compound & space group & theory & remark & highest optical phonon frequency at Γ [cm-1] \\
\hline
CaLaGaSi & Amm2 & PET-MAD-S 1.6 (machine-learned potential) & without LO-TO splitting & 251 \\